Compound	Symmetry	Case	Method	Remark	Surface energy γ [J/m^2]
Mn4CuS8(001) slab	No. 216	13.8 Å slab	GGA-PBEsol	not the ground state; doubtful	0.1